Within PET-OMat-S (machine-learned potential), LaY3O6 (space group Cm) is found to have an energy of mixing from La2O3 and Y2O3 in the P-3m1 structure of 15.38 meV/atom.